DFT results

At the DFT-PBE level, indium(III) phosphide (external pressure of 2 GPa) shows a hole effective mass (harmonic mean over directions) of 0.121 m_0. When InP (zincblende, F-43m) at ambient pressure is measured, the hole mass is 0.6 m_e.
According to DFT-PBE, cubic perovskite rubidium trifluorozincate (remark: doubtful) has a hole effective mass (harmonic mean over directions) of 1.175 m_0.
At the vdW-DF-cx level, HfNiGe (F-43m) shows a hole effective mass (harmonic mean over directions) of 0.542 m_0, a G_VRH of 77.51 GPa, a Young's modulus (Voigt–Reuss–Hill average) of 196.9 GPa, an elastic constant C11 of 248.3 GPa and an elastic constant C12 of 90.31 GPa.
According to DFT-PBEsol, otavite (cadmium(II) carbonate) has a hole effective mass (harmonic mean over directions) of 1.641 m_0, a G_VRH of 35.05 GPa, a Young's modulus (Voigt–Reuss–Hill average) of 94.47 GPa, an elastic constant C11 of 189.6 GPa and an elastic constant C12 of 99.27 GPa.
At the WC level, Si2N2O (Cmc21) shows a hole effective mass (harmonic mean over directions) of 2.322 m_0.
At the DFT-PBEsol level, CsZnPS4 (I-4) (remark: doubtful) shows a hole effective mass (harmonic mean over directions) of 1.342 m_0.
According to vdW-DF, antifluorite disodium selenide (external pressure of 0.5 GPa) (remark: doubtful) has a hole effective mass (harmonic mean over directions) of 0.843 m_0.
According to DFT-PBEsol, half-Heusler ScNiSb (F-43m) (remark: doubtful: the gap is so narrow that the bands may be inverted) has a hole effective mass (harmonic mean over directions) of 0.354 m_0.
At the PW91 level, zinc-blende cadmium(II) selenide (-2.4% [001] uniaxial strain) shows a hole effective mass (harmonic mean over directions) of 0.127 m_0, an elastic strain energy of 1.350 meV/atom and a uniaxial stress (+ tensile, − compressive) of -0.543 GPa. Experimentally, unstrained CdSe (P63mc) has a hole mass of 0.6 m_e (density-of-states).
At the GLLB-SC level, NaTaN2 (R-3m) shows a hole effective mass (harmonic mean over directions) of 0.403 m_0.
According to DFT (LDA), Mg2GeO4 (Fd-3m) has a hole effective mass (harmonic mean over directions) of 0.898 m_0.
According to rev-vdW-DF2, ScAgSe2 (P-3m1) (+0.75% biaxial strain parallel to (0001)) has a hole effective mass (harmonic mean over directions) of 0.265 m_0, an elastic strain energy of 0.828 meV/atom and a half-trace of the in-plane stress tensor (compression negative) of 0.807 GPa.
At the DFT (LDA) level, YScN2 (P3m1) (on the lattice of YAlN2) shows a hole effective mass (harmonic mean over directions) of 1.774 m_0.
At the BLYP level, BaAlGeH (P3m1) (+2% biaxial strain parallel to (0001)) shows a hole effective mass (harmonic mean over directions) of 0.205 m_0, an elastic strain energy of 6.145 meV/atom and a half-trace of the in-plane stress tensor (compression negative) of 2.036 GPa.
At the revTPSS level, ScAgO2 (P6_3/mmc) shows a hole effective mass (harmonic mean over directions) of 1.658 m_0.
According to DFT-PBE, B2AsSb (R3m) (external pressure of 8 GPa) has a hole effective mass (harmonic mean over directions) of 0.236 m_0.